RPBE predicts that an ordered alloy formed by replacing 1 out of every 16 Si atoms with B in Si (silicon) (space group #227) (F-43m Si15B cell, zero net charge, [111] tensile loading, transverse and shear stresses relaxed) (remark: not checked against measurements; earlier instabilities weren't tested) has an ideal tensile strength (first peak of the true stress) of 18.5 GPa, an engineering tensile strain at the peak stress of 15.9 % and a change in the ideal tensile strength from the pure host's of 0.6 %.

r2SCAN predicts that an ordered alloy formed by replacing 1 out of every 6 Al atoms with Ga in AlN (aluminum nitride) (space group #186) (wurtzite-type, uncharged Al5GaN6 cell in space group P31m, [0001] tensile loading with all other stresses relaxed to zero) (remark: not checked against measurements; earlier instabilities weren't tested) has an ideal tensile strength (first peak of the true stress) of 41.0 GPa, an engineering tensile strain at the peak stress of 15 % and a change in the ideal tensile strength from the pure host's of -4.1 %.

PBEsol gives the Σ5 (210)[001] symmetric tilt grain boundary in fcc Ir (pulled along its normal at 0 K with the lateral lattice held, 30-site bicrystal 3.9 Å across at its narrowest with boundaries 13 Å apart, 450 eV cutoff) (remark: not checked against measurements; a rearranged structure's, as it gave way in part first, so it may depend much on the loading steps; usually a few % past an instability) an ideal tensile strength (the highest normal stress) of 35.9 GPa.

PBEsol predicts that W (tungsten) (space group #229) (stretched along [221], otherwise unconstrained) (remark: the same calculation in r2SCAN missed its lab check) has an ideal tensile strength (first peak of the true stress) of 43.0 GPa.

RPBE gives RuAl (space group Pm-3m) (under a constant hydrostatic pressure of 8 GPa, in tension along [100], other stresses relaxed, stress and strain counted from the hydrostatic state) (remark: not checked against measurements) an ideal tensile strength (first peak of the true stress) of 24.0 GPa and an engineering tensile strain at the peak stress of 15 %.

PBEsol predicts that an ordered alloy formed by replacing 1 out of every 4 As atoms with P in GaAs (gallium arsenide) (space group #216) (P-43m Ga4As3P cell, zero net charge, [111] tensile loading, transverse and shear stresses relaxed) (remark: not checked against measurements; earlier instabilities weren't tested) has an ideal tensile strength (first peak of the true stress) of 13.5 GPa, an engineering tensile strain at the peak stress of 16 % and a change in the ideal tensile strength from the pure host's of 5.1 %.

RPBE predicts that the substitutionally Pb-doped Σ5 (310)[001] symmetric tilt GB in fcc Cu (coverage of 1 Pb per 0.20 nm² of grain boundary, strained in tension perpendicular to the boundary at 0 K without Poisson contraction, 40-site bicrystal supercell with a smallest lateral dimension of 3.6 Å and boundaries separated by 12 Å) (remark: not checked against measurements; usually a few % past an instability) has an ideal tensile strength (the highest normal stress) of 9.0 GPa.

r2SCAN gives the substitutionally Ga-doped Σ5 (310)[001] symmetric tilt GB in fcc Ag (coverage of 1 Ga per 0.27 nm² of grain boundary, strained in tension perpendicular to the boundary at 0 K without Poisson contraction, 40-site bicrystal supercell with a smallest lateral dimension of 4.1 Å and boundaries separated by 13 Å) (remark: not checked against measurements; usually a few % past an instability) an ideal tensile strength (the highest normal stress) of 9.9 GPa.

PBEsol predicts that an ordered alloy formed by replacing 1 out of every 4 Ga atoms with Al in GaN (gallium nitride) (space group #186) (WZ structure, P3m1 Ga3AlN4 cell, charge state q = 0, Al substituted on whole (0001) planes, tension ∥ [0001], other σ_ij = 0) (remark: not checked against measurements; earlier instabilities weren't tested) has an ideal tensile strength (first peak of the true stress) of 35.3 GPa, an engineering tensile strain at the peak stress of 14.3 % and a change in the ideal tensile strength from the pure host's of 5.0 %.

PBEsol gives SiC (space group P63mc) (4H polytype, in tension along [2-1-13], other stresses relaxed) (remark: the same calculation in r2SCAN missed its lab check) an ideal tensile strength (first peak of the true stress) of 49.8 GPa.

r2SCAN predicts that Ge (germanium) (space group #227) ([111] tensile test at a constant confining pressure of 4 GPa, other stresses relaxed, stress and strain measured from the hydrostatically compressed state) (remark: not checked against measurements) has an ideal tensile strength (first peak of the true stress) of 18.4 GPa and an engineering tensile strain at the peak stress of 20 %.

PBEsol gives TiSi2 (space group Fddd) (C54 structure, axes b < a < c, in tension along [100], other stresses relaxed) (remark: the same calculation in r2SCAN missed its lab check) an ideal tensile strength (first peak of the true stress) of 24.0 GPa.

PBEsol gives N at an interstitial site in the Σ9(114)[1-10] symmetric tilt grain boundary of bcc Mo (coverage of 1 N per 0.21 nm² of grain boundary, strained in tension perpendicular to the boundary at 0 K without Poisson contraction, 36-site bicrystal supercell with a smallest lateral dimension of 4.5 Å and boundaries separated by 14 Å) (remark: not checked against measurements; usually a few % past an instability) an ideal tensile strength (the highest normal stress) of 29.7 GPa.